First-principles data

With r²SCAN + T-matrix and Boltzmann transport, we obtain for the point defect Mg_Zr in monoclinic ZrO2 [P21/c, monoclinic] (N_defect = 1e20 cm^-3, charge state -2, free-carrier scattering omitted) (remark: this method missed its lab check on dopants that give free carriers; the defect's scattering is probably a little low; the host's anharmonic force constants fit less well than usual) a mean phonon-defect scattering rate from the force-constant change alone (1.5 THz) of 5.0 ns⁻¹, a mean phonon-defect scattering rate from the force-constant change alone (2 THz) of 25 ns⁻¹, a mean phonon-defect scattering rate from the force-constant change alone (3 THz) of 110 ns⁻¹, a mean phonon-defect scattering rate from the force-constant change alone (4 THz) of 110 ns⁻¹, a mean phonon-defect scattering rate from the force-constant change alone (6 THz) of 100 ns⁻¹ and a mean phonon-defect scattering rate from the force-constant change alone (8 THz) of 120 ns⁻¹.

With PBEsol (partly with r²SCAN force constants) + T-matrix and Boltzmann transport, we obtain for the point defect Ir_C in 4H-SiC (4H structure, k site of the C sublattice, defect charge +1, 1e20 defects per cm³, phonon-carrier scattering excluded) (remark: the same calculation in r2SCAN missed its lab check on dopants that give free carriers; the defect's scattering is probably a little low; from a small supercell, whose images affect the defect strongly) a mean phonon-defect scattering rate from the force-constant change alone (2 THz) of 0.16 ns⁻¹, a mean phonon-defect scattering rate from the force-constant change alone (3 THz) of 1.1 ns⁻¹, a mean phonon-defect scattering rate from the force-constant change alone (4 THz) of 97 ns⁻¹, a mean phonon-defect scattering rate from the force-constant change alone (6 THz) of 170 ns⁻¹, a mean phonon-defect scattering rate from the force-constant change alone (8 THz) of 110 ns⁻¹ and a mean phonon-defect scattering rate from the force-constant change alone (12 THz) of 92 ns⁻¹.

With HSE06 (partly with r²SCAN force constants) + T-matrix and Boltzmann transport, we obtain for the point defect H_As in zinc-blende GaAs [F-43m, cubic] (q = +2, H relaxed off-site, no electron–phonon scattering, defect density 1e20 cm⁻³) (remark: the same calculation in r2SCAN missed its lab check on dopants that give free carriers; the defect's scattering is probably a little low; rough, as an atom is too loosely held to be harmonic) a mean phonon-defect scattering rate from the force-constant change alone (0.5 THz) of 0.50 ns⁻¹, a mean phonon-defect scattering rate from the force-constant change alone (1 THz) of 53 ns⁻¹, a mean phonon-defect scattering rate from the force-constant change alone (1.5 THz) of 44 ns⁻¹, a mean phonon-defect scattering rate from the force-constant change alone (2 THz) of 110 ns⁻¹, a mean phonon-defect scattering rate from the force-constant change alone (3 THz) of 88 ns⁻¹ and a mean phonon-defect scattering rate from the force-constant change alone (4 THz) of 34 ns⁻¹.

With HSE06 (partly with r²SCAN force constants) + T-matrix and Boltzmann transport, we obtain for H on N's site in wurtzite AlN [P63mc] (charge +2, no free-carrier scattering, 1e20 defects/cm³) (remark: the same calculation in r2SCAN missed its lab check on dopants that give free carriers; the defect's scattering is probably a little low) a mean phonon-defect scattering rate from the force-constant change alone (2 THz) of 0.50 ns⁻¹, a mean phonon-defect scattering rate from the force-constant change alone (3 THz) of 3.9 ns⁻¹, a mean phonon-defect scattering rate from the force-constant change alone (4 THz) of 110 ns⁻¹, a mean phonon-defect scattering rate from the force-constant change alone (6 THz) of 120 ns⁻¹, a mean phonon-defect scattering rate from the force-constant change alone (8 THz) of 120 ns⁻¹ and a mean phonon-defect scattering rate from the force-constant change alone (12 THz) of 110 ns⁻¹.